TaNbCN (R3m) | PBE | bulk resistivity × MFP, basal plane 6.950 10⁻¹⁶ Ω m² | ρλ along the c-axis 20.65 10⁻¹⁶ Ω m²
Na3BN2 (P21/c), -0.8% biaxial strain in the (100) plane | r2SCAN | electron band mass 0.46 m₀
SnSi$_2$ (#164) | PBE | ΔE$_f$ 0.20 eV per atom
ordered Mg$_{0.25}$Cd$_{0.5}$Hg$_{0.25}$S (#8) | SevenNet-l3i5+D3(BJ) (machine-learned potential) | shear modulus (VRH average) 13.51 GPa | Hill Young's modulus E$_H$ 37.48 GPa | Poisson's ratio (Voigt–Reuss–Hill average) 0.388 | aggregate compressional wave velocity V$_P$ 3.888 km/s | polycrystalline transverse sound velocity 1.666 km/s | Debye temperature from elastic wave velocities 192.6 K